First-principles data

compound; space group; functional; result
rhombohedral SrY(BO3)2; R-3; r²SCAN; "average Bader volume of Sr 17.3 Å³; average Bader volume of Y 12.5 Å³; average Bader volume of B 1.6 Å³; average Bader volume of O 16.7 Å³"
tetragonal YTeF; P4/nmm; r²SCAN; "average Bader volume of Y 14.5 Å³; average Bader volume of Te 42.4 Å³; average Bader volume of F 12.4 Å³"
monoclinic Na2Cr3Cl8; C2/m; r²SCAN+U+rVV10; "average Bader volume of Na 9.7 Å³; average Bader volume of Cr 11.7 Å³; average Bader volume of Cl 30.4 Å³"
rhombohedral ZnWF6; R-3; r²SCAN+U; "average Bader volume of Zn 8.4 Å³; average Bader volume of W 11.2 Å³; average Bader volume of F 14.3 Å³"
rhombohedral Co3Te8; R-3; r²SCAN; "average Bader volume of Co 12.6 Å³; average Bader volume of Te 27.6 Å³"
orthorhombic TlCdCl3; Pnma; r²SCAN+rVV10; "average Bader volume of Tl 28.8 Å³; average Bader volume of Cd 15.9 Å³; average Bader volume of Cl 28.0 Å³"
Ba2Co9O14; R-3; r²SCAN+U; "average Bader volume of Ba 22.5 Å³; average Bader volume of Co 8.0 Å³; average Bader volume of O 11.0 Å³"
CuAl; P4/mmm; r²SCAN; "average Bader volume of Cu 17.8 Å³; average Bader volume of Al 8.1 Å³"